- tetragonal BaSrBiF₂ (I4mm, tetragonal): LDA V/N 24.4 Å^3/atom